First-principles data

| compound | symmetry | theory | remark | total magnetic moment per atom [μ_B/atom] |
|---|---|---|---|---|
| Hf₃W₂Si₃ | P6₃/mcm, #193 | DFT (PBE) | - | 0.00 |
| KOs₂In₉ | P6/mmm, #191 | r2SCAN meta-GGA | - | 0.00 |
| Cr2VF6 | P21/c | r2SCAN+U | - | 1.22 |
| ThFe₁₂ | I4/mmm, #139 | r2SCAN meta-GGA | - | 2.31 |
| CsOH·2H₂O | I4mm, #107 | r2SCAN+rVV10 | - | 0.00 |
| vacancy-ordered double perovskite caesium hafnium iodide | - | HSE06 hybrid DFT | - | 0.00 |
| Mn₂F₅ | C2/c, #15 | r2SCAN+rVV10 | - | 0.00 |
| MgCN₂ (magnesium cyanamide) | P4₂/mmc, #131 | DFT (PBE) | - | 0.00 |
| Sr₂YAgSe₄ | Cmmm, #65 | r2SCAN meta-GGA | - | 0.00 |
| Cr₂PtAu | I4/mmm, #139 | DFT (PBE) | - | 0.00 |
| YTa₂B₂C | I4/mmm, #139 | r2SCAN meta-GGA | - | 0.00 |
| Eu₂PF₂ | P-3m1, #164 | r2SCAN meta-GGA | the magnetic order is undecided | 2.60 |
| Ni₂SiS₄ | P4/nmm, #129 | r2SCAN+rVV10 | - | 0.00 |
| calcite-type sodium nitrate | - | r2SCAN+rVV10 | - | 0.00 |
| HfNbGe | I4/mmm, #139 | r2SCAN meta-GGA | - | 0.00 |
| ordered In₀.₂₅Ga₀.₇₅ | Pmmn, #59 | r2SCAN meta-GGA | - | 0.00 |
| Mn₃Si (trimanganese silicide) | Pm-3n, #223 | r2SCAN meta-GGA | - | 0.00 |
| Eu₂IrIn | Fm-3m, #225 | r2SCAN meta-GGA | - | 0.00 |
| ordered Cs₀.₈Rb₀.₂Au | I4/m, #87 | DFT (PBE) | - | 0.00 |
| Bi2O3 | P31c | HSE06+D3 | - | 0.00 |
| CsAlGe₃O₈ | P-1, #2 | r2SCAN+rVV10 | - | 0.00 |
| ordered FeSe₀.₅S₀.₅ | P4mm, #99 | r2SCAN+rVV10 | - | 0.00 |
| CuB₅S₄ | I-4, #82 | DFT (PBE) | - | 0.00 |
| KTcO₂F | P4/mmm, #123 | r2SCAN+rVV10 | - | 0.00 |